Relaxed structures from a DFT study of SiH2 adsorbed on Ru/Si-terminated CsCl-type RuSi(110) precovered with 14.4 F per nm²

They can include metastable forms and reference structures, such as a clean host or a free molecule. Learned potentials proposed many of the starting structures, and made any amorphous part.

A slab (F14H2Ru32Si33), relaxed in rev-vdW-DF2 with the first 32 atoms held:
81
Lattice="10.1525 0 0 -3.3842 9.5719 0 0 0 22.5" pbc="T T F"
Ru 0.846 1.196 6
Si 3.384 1.196 6
Ru 5.922 1.196 6
Si 8.46 1.196 6
Si 0 3.59 6
Ru 2.538 3.59 6
Si 5.076 3.59 6
Ru 7.614 3.59 6
Ru -0.846 5.982 6
Si 1.692 5.982 6
Ru 4.23 5.982 6
Si 6.768 5.982 6
Si -1.692 8.375 6
Ru 0.846 8.375 6
Si 3.384 8.375 6
Ru 5.922 8.375 6
Si 0 0 8.072
Ru 2.538 0 8.072
Si 5.076 0 8.072
Ru 7.614 0 8.072
Ru -0.846 2.393 8.072
Si 1.692 2.393 8.072
Ru 4.23 2.393 8.072
Si 6.768 2.393 8.072
Si -1.692 4.786 8.072
Ru 0.846 4.786 8.072
Si 3.384 4.786 8.072
Ru 5.922 4.786 8.072
Ru -2.538 7.179 8.072
Si 0 7.179 8.072
Ru 2.538 7.179 8.072
Si 5.076 7.179 8.072
Ru 0.931 1.186 10.006
Ru 5.954 1.212 10.038
Ru 4.261 5.993 10.044
Ru 5.924 8.407 9.979
Si -0.002 3.522 10.107
Ru 2.539 3.603 10.076
Ru 7.624 3.657 10.079
Ru -0.83 5.998 10.06
Si 6.738 6.015 10.118
Si 3.383 8.335 10.136
Ru 0.846 8.448 10.086
Si 3.404 1.21 10.174
Si 8.428 1.185 10.19
Si -1.677 8.362 10.211
Si 5.085 3.601 10.298
Si 1.646 5.927 10.271
Ru -0.709 2.214 12.004
Ru 0.651 4.652 12.032
Ru 2.513 7.142 12.036
Ru 4.246 9.477 12.017
Ru 4.271 2.347 12.126
Si 8.25 5.005 12.119
Ru 7.43 7.307 12.081
Si 1.781 2.426 12.158
Si 1.568 9.519 12.238
Ru 2.388 0.085 12.346
Ru 5.866 4.772 12.271
Si 5.039 7.106 12.298
Si 10.092 0.024 12.815
F 1.626 3.326 13.632
F -1.012 4.887 13.575
F 2.941 5.719 13.813
F 4.603 7.783 13.806
F 1.988 9.062 13.805
F 8.195 2.551 13.853
Si -0.834 7.902 13.885
Si 6.74 3.359 13.962
F 0.434 6.914 13.994
F 5.851 1.987 14.057
Si 4.423 5.03 14.17
F 9.832 0.058 14.428
F -2.099 7.089 14.511
Si 2.744 0.87 14.604
F 3.892 3.652 14.833
H 4.034 1.306 15.157
H 1.616 1.407 15.396
F -0.553 8.753 15.411
F 6.863 3.85 15.475
F 4.884 5.838 15.461

A slab (F14H2Ru32Si33), relaxed in rev-vdW-DF2 with the first 32 atoms held:
81
Lattice="10.1525 0 0 -3.3842 9.5719 0 0 0 22.5" pbc="T T F"
Ru 0.846 1.196 6
Si 3.384 1.196 6
Ru 5.922 1.196 6
Si 8.46 1.196 6
Si 0 3.59 6
Ru 2.538 3.59 6
Si 5.076 3.59 6
Ru 7.614 3.59 6
Ru -0.846 5.982 6
Si 1.692 5.982 6
Ru 4.23 5.982 6
Si 6.768 5.982 6
Si -1.692 8.375 6
Ru 0.846 8.375 6
Si 3.384 8.375 6
Ru 5.922 8.375 6
Si 0 0 8.072
Ru 2.538 0 8.072
Si 5.076 0 8.072
Ru 7.614 0 8.072
Ru -0.846 2.393 8.072
Si 1.692 2.393 8.072
Ru 4.23 2.393 8.072
Si 6.768 2.393 8.072
Si -1.692 4.786 8.072
Ru 0.846 4.786 8.072
Si 3.384 4.786 8.072
Ru 5.922 4.786 8.072
Ru -2.538 7.179 8.072
Si 0 7.179 8.072
Ru 2.538 7.179 8.072
Si 5.076 7.179 8.072
Ru 0.958 1.189 10.021
Ru 5.931 1.199 10.035
Ru 0.849 8.405 10.042
Ru 5.924 8.409 9.985
Si -0.023 3.471 10.128
Ru 2.577 3.605 10.094
Ru 7.637 3.647 10.067
Ru -0.857 6.011 10.083
Ru 4.248 6.02 10.05
Si 6.718 6.044 10.149
Si 3.417 1.201 10.191
Si 8.432 1.181 10.187
Si 5.093 3.581 10.242
Si 1.645 5.922 10.247
Si 3.373 8.318 10.176
Si -1.715 8.349 10.26
Ru 0.688 4.617 11.977
Si 1.735 9.514 12.049
Ru 4.182 9.538 12.048
Ru -0.718 2.1 12.058
Si 8.175 5.059 12.075
Ru 2.404 7.124 12.091
Ru 7.364 7.389 12.149
Si 1.777 2.281 12.153
Ru 4.314 2.267 12.214
Ru 5.834 4.745 12.212
Si 4.953 7.133 12.324
Ru -0.87 9.542 12.29
Si 10.031 0.04 13.252
F -0.983 4.898 13.439
F 1.35 3.076 13.614
F 8.034 2.547 13.786
F 2.773 5.737 13.88
F 0.497 6.964 13.906
F 3.668 3.541 14.006
Si 6.739 3.553 14.11
Si 4.31 5.104 14.073
F 4.765 7.015 14.108
Si -0.733 8.011 14.143
F 5.133 9.449 14.056
Si 3.848 0.821 14.172
F -2.066 7.068 14.353
H 4.977 0.005 14.722
F 0.617 0.308 14.688
F 5.86 2.442 14.902
H 3.183 1.561 15.272
F 7.333 4.426 15.305
F 4.577 5.105 15.645
F -0.516 8.419 15.684

A slab (F14H2Ru32Si33), relaxed in rev-vdW-DF2 with the first 32 atoms held:
81
Lattice="10.1525 0 0 -3.3842 9.5719 0 0 0 22.5" pbc="T T F"
Ru 0.846 1.196 6
Si 3.384 1.196 6
Ru 5.922 1.196 6
Si 8.46 1.196 6
Si 0 3.59 6
Ru 2.538 3.59 6
Si 5.076 3.59 6
Ru 7.614 3.59 6
Ru -0.846 5.982 6
Si 1.692 5.982 6
Ru 4.23 5.982 6
Si 6.768 5.982 6
Si -1.692 8.375 6
Ru 0.846 8.375 6
Si 3.384 8.375 6
Ru 5.922 8.375 6
Si 0 0 8.072
Ru 2.538 0 8.072
Si 5.076 0 8.072
Ru 7.614 0 8.072
Ru -0.846 2.393 8.072
Si 1.692 2.393 8.072
Ru 4.23 2.393 8.072
Si 6.768 2.393 8.072
Si -1.692 4.786 8.072
Ru 0.846 4.786 8.072
Si 3.384 4.786 8.072
Ru 5.922 4.786 8.072
Ru -2.538 7.179 8.072
Si 0 7.179 8.072
Ru 2.538 7.179 8.072
Si 5.076 7.179 8.072
Ru 0.888 1.167 10.008
Ru 5.964 1.217 10.048
Ru -0.823 6.021 10.007
Ru 4.22 5.958 9.995
Ru 5.896 8.363 10.009
Si -0.022 3.564 10.148
Ru 2.509 3.562 10.091
Ru 7.627 3.653 10.076
Si 6.769 6.021 10.121
Si 3.405 8.353 10.098
Ru 0.885 8.454 10.104
Si 3.386 1.192 10.23
Si 5.048 3.569 10.206
Si 1.68 5.965 10.223
Si -1.656 8.369 10.214
Si 8.462 1.214 10.251
Ru 0.673 4.832 12.023
Ru 2.642 7.145 11.988
Ru -0.682 2.297 12.085
Ru 5.78 4.794 12.075
Ru 7.508 7.269 12.066
Ru 4.278 9.546 12.119
Ru 4.245 2.327 12.186
Si 1.755 2.496 12.234
Si 8.317 4.858 12.162
Si 5.133 7.111 12.227
Si 1.73 9.516 12.242
Ru 2.434 0.053 12.303
Si 0.049 0.065 12.826
F 1.61 3.452 13.663
F 0.175 6.575 13.744
F 1.823 8.563 13.694
F 6.294 2.653 13.789
F 8.196 4.674 13.789
F 4.748 7.803 13.752
Si 7.409 1.45 13.948
F 3.045 5.769 13.987
Si -0.742 7.924 13.989
Si 4.48 4.964 14.087
Si 3.208 1.111 14.295
F -2.183 7.199 14.336
F 10.035 0.013 14.449
F 8.73 2.324 14.376
F 3.997 3.558 14.757
H 4.488 0.946 15.025
H 2.188 1.615 15.248
F 7.003 0.749 15.32
F 5.261 5.621 15.31
F -0.309 8.345 15.487

A slab (F14Ru32Si32), relaxed in rev-vdW-DF2 with the first 32 atoms held:
78
Lattice="10.1525 0 0 -3.3842 9.5719 0 0 0 22.5" pbc="T T F"
Ru 0.846 1.196 6
Si 3.384 1.196 6
Ru 5.922 1.196 6
Si 8.46 1.196 6
Si 0 3.59 6
Ru 2.538 3.59 6
Si 5.076 3.59 6
Ru 7.614 3.59 6
Ru -0.846 5.982 6
Si 1.692 5.982 6
Ru 4.23 5.982 6
Si 6.768 5.982 6
Si -1.692 8.375 6
Ru 0.846 8.375 6
Si 3.384 8.375 6
Ru 5.922 8.375 6
Si 0 0 8.072
Ru 2.538 0 8.072
Si 5.076 0 8.072
Ru 7.614 0 8.072
Ru -0.846 2.393 8.072
Si 1.692 2.393 8.072
Ru 4.23 2.393 8.072
Si 6.768 2.393 8.072
Si -1.692 4.786 8.072
Ru 0.846 4.786 8.072
Si 3.384 4.786 8.072
Ru 5.922 4.786 8.072
Ru -2.538 7.179 8.072
Si 0 7.179 8.072
Ru 2.538 7.179 8.072
Si 5.076 7.179 8.072
Ru 0.888 1.197 9.983
Ru 5.937 1.192 10.022
Ru 4.193 6 10.02
Ru 0.872 8.371 10.025
Ru 5.916 8.397 9.963
Si -0.02 3.521 10.124
Ru 2.533 3.577 10.096
Ru 7.604 3.638 10.095
Ru -0.854 5.987 10.095
Si 6.709 6.066 10.119
Si 3.424 1.189 10.151
Si 8.448 1.199 10.208
Si 5.059 3.538 10.213
Si -1.714 8.329 10.2
Si 3.352 8.319 10.165
Si 1.648 5.93 10.311
Ru 0.669 4.62 12.044
Ru -0.643 2.205 12.051
Ru 4.357 2.305 12.099
Ru 5.727 4.831 12.083
Si 8.161 4.986 12.104
Ru 2.523 7.161 12.142
Ru 7.353 7.31 12.097
Ru -0.882 9.502 12.083
Ru 4.339 9.507 12.091
Si 1.896 2.258 12.208
Si 1.755 9.516 12.534
Si 4.976 7.116 12.674
Si 0.085 0.037 12.812
F -1.145 4.845 13.538
F 1.561 3.141 13.624
F 0.552 7.041 13.935
F 6.427 2.441 13.983
Si 7.589 1.299 14.071
Si 4.43 4.588 14.076
F 2.987 5.357 14.113
Si -0.63 8.19 14.07
F 1.781 9.47 14.191
F 8.859 2.356 14.265
F 3.969 3.02 14.301
F -1.952 7.201 14.269
F 4.793 7.362 14.289
F 0.089 0.054 14.441
F 7.479 0.651 15.512
F 5.158 4.892 15.454
F -0.483 8.792 15.529
